Calculated properties

Li2RhBi [F-43m], wavelength: 633, thickness: 10
functional: PBEsol
polarization-dependent reflectance difference (633 nm): 0 points
⟨σ_abs⟩/V over the 400–700 nm band for a small sphere in H₂O: 28.5 μm² per μm³
⟨σ_abs⟩/V over the 700–1350 nm band for a small sphere in H₂O: 10.1 μm² per μm³
average interband ε_2 from 800 to 2500 nm: 13.1

TaSeS [P6₃mc, #186]
functional: r2SCAN
polarization-dependent reflectance difference (633 nm): 13 points

Sr₂C₇P [P1̄, #2], wavelength: 633, thickness: 10
functional: r²SCAN+rVV10
polarization-dependent reflectance difference (633 nm): 10 points

RuOsAl₂ [Fm3̄m, #225], wavelength: 633, thickness: 10
functional: PBEsol
polarization-dependent reflectance difference (633 nm): 0 points
⟨σ_abs⟩/V over the 400–700 nm band for a small sphere in H₂O: 26.3 μm² per μm³
⟨σ_abs⟩/V over the 700–1350 nm band for a small sphere in H₂O: 1.9 μm² per μm³
average interband ε_2 from 800 to 2500 nm: 2.3

Cs7AuC58 [P2/m], wavelength: 633, thickness: 10
functional: r2SCAN
polarization-dependent reflectance difference (633 nm): 52 points
CIELAB a* − b*: 37

AgO [P4₂/mmc, #131], wavelength: 633, thickness: 200
functional: PBEsol
polarization-dependent reflectance difference (633 nm): 16 points

MgPdSn [F-43m], wavelength: 633, thickness: 10
functional: PBEsol
polarization-dependent reflectance difference (633 nm): 0 points

B2 PdAl [Pm3̄m, #221], wavelength: 633, thickness: 10
functional: PBEsol
polarization-dependent reflectance difference (633 nm): 0 points

Cu₁₄ZnB₂₂O₃₃ [Cm, #8], wavelength: 633, thickness: 10
functional: r2SCAN
polarization-dependent reflectance difference (633 nm): 15 points
⟨σ_abs⟩/V over the 400–700 nm band for a small sphere in H₂O: 37.0 μm² per μm³
⟨σ_abs⟩/V over the 700–1350 nm band for a small sphere in H₂O: 26.7 μm² per μm³
average interband ε_2 from 800 to 2500 nm: 5.1

K₄HgC₁₆ [P3̄m1, #164], wavelength: 633, thickness: 10
functional: PBEsol
polarization-dependent reflectance difference (633 nm): 43 points
CIELAB a* − b*: -35

Na₈PdBi₇Sb₂ [Pm, #6], wavelength: 633, thickness: 10
functional: r2SCAN
polarization-dependent reflectance difference (633 nm): 69 points

InNb₆S₈ [P3̄, #147], wavelength: 633, thickness: 10
functional: r²SCAN+rVV10
polarization-dependent reflectance difference (633 nm): 5 points